PBEsol predicts that B substituting for C in Ti2GaC MAX phase (space group P63/mmc) (12.5% B) has a density of states within about 0.4 eV of the Fermi level of 0.410 states/eV per atom. r²SCAN gives Zr_Nb in Co3Nb2Ta (space group P4/mmm, no. 123) (1 in 8) a density of states within about 0.4 eV of the Fermi level of 0.473 states/eV per atom, a spin polarisation near the Fermi level of 45.74 %, a net spin moment of the cell of 21.78 μB and a largest spin moment on one atom of 1.691 μB. PBE predicts that La_Sr in O6RuSr2Ti (space group P4/mmm, no. 123) (1 in 8) has a density of states within about 0.4 eV of the Fermi level of 0.332 states/eV per atom. PBEsol predicts that Nb_Zr in α-zirconium monosilicide (space group Pnma, no. 62) (under -0.75% of biaxial strain in the (010) plane, 12.5% Nb) has a density of states within about 0.4 eV of the Fermi level of 0.348 states/eV per atom. GFN1-xTB (tight binding) gives TaSi4C5 (space group P3m1) a density of states within about 0.4 eV of the Fermi level of 0.275 states/eV per atom. SCAN gives Y_Sr in MgCu2-type Pt2Sr (1 in 8) a density of states within about 0.4 eV of the Fermi level of 0.561 states/eV per atom. PBE predicts that Bi_Pt in O4PtRh (space group Cmmm, no. 65) (1 in 4) has a density of states within about 0.4 eV of the Fermi level of 0.585 states/eV per atom. PBE+D3(BJ) gives NbSe4Y (space group P-6m2, no. 187) (remark: doubtful) a density of states within about 0.4 eV of the Fermi level of 0.831 states/eV per atom. PBEsol gives Zr_Hf in HfN2Nb (space group P3m1, no. 156) (1 in 9) a density of states within about 0.4 eV of the Fermi level of 0.351 states/eV per atom. PBE gives Li_Cu in AlCu (space group P-6m2, no. 187) (1 in 18) a density of states within about 0.4 eV of the Fermi level of 0.269 states/eV per atom. revPBE predicts that Ti3TaSi8 (space group Cm) has a density of states within about 0.4 eV of the Fermi level of 0.358 states/eV per atom. PBE gives AlMo3W2 (space group Pm, no. 6) a density of states within about 0.4 eV of the Fermi level of 0.543 states/eV per atom. PBE gives ordered AuZn0.5Cd0.5 (space group P2/m, no. 10) a density of states within about 0.4 eV of the Fermi level of 0.290 states/eV per atom. PBE predicts that CoRuSi4 (space group P4/mmm) has a density of states within about 0.4 eV of the Fermi level of 0.429 states/eV per atom. r²SCAN predicts that Zn_Ni in nickel monosilicide (space group Pmmn, no. 59) (1 in 16) has a density of states within about 0.4 eV of the Fermi level of 0.311 states/eV per atom. LDA predicts that a neutral Sr vacancy in Sr2NbTiO6 (space group P4/mmm) (30-atom cell) has a density of states within about 0.4 eV of the Fermi level of 0.125 states/eV per atom. r²SCAN gives Cu_Ni in Al4NiZn (space group I422, no. 97) (1 in 4) a density of states within about 0.4 eV of the Fermi level of 0.338 states/eV per atom. r²SCAN gives Ga substituting for Al in Nb4AlC3 (space group P63/mmc) (16.7% Ga) a density of states within about 0.4 eV of the Fermi level of 0.298 states/eV per atom. PBEsol gives Cd2SSe (space group R-3m) a density of states within about 0.4 eV of the Fermi level of 0.128 states/eV per atom. PBE+D3(BJ) gives neutral V_Sb (site 2 of 2) in As3Br3Sb4 (space group P-1, no. 2) (40-atom cell) a density of states within about 0.4 eV of the Fermi level of 0.199 states/eV per atom. revPBE predicts that neutral Hf_Mo in HfMoN2 (space group P-6m2, no. 187) (36-atom cell) has a density of states within about 0.4 eV of the Fermi level of 0.471 states/eV per atom. PBEsol predicts that B1 niobium(IV) carbide has a density of states within about 0.4 eV of the Fermi level of 0.360 states/eV per atom. LDA gives P_S (site 2 of 4) in NbS8SnW2 (space group P-6m2, no. 187) (1 in 24) a density of states within about 0.4 eV of the Fermi level of 0.267 states/eV per atom. r²SCAN predicts that a neutral Cu vacancy (next to 8 Al and 6 Cu) in IrCu5Al6 (space group Pmmm) (24-atom cell) has a density of states within about 0.4 eV of the Fermi level of 0.237 states/eV per atom.